Simulation summary

When ScHfIn₂ in Cmmm, no. 65 is calculated with r²SCAN, the states at the Fermi level per eV per atom of its element (Sc 3d) is 0.65, the states at the Fermi level per eV per atom of its element (Hf 5d) is 0.86, the states at the Fermi level per eV per atom of its element (In 5s) is 0.024 and the states at the Fermi level per eV per atom of its element (In 5p) is 0.18.
When BiMg2MnO6 in R3 is calculated with r2SCAN+U, the energy above hull is 110 meV/atom, the density is 6.14 g/cm³ and the formation energy with spin-orbit coupling is -2.021 eV/atom.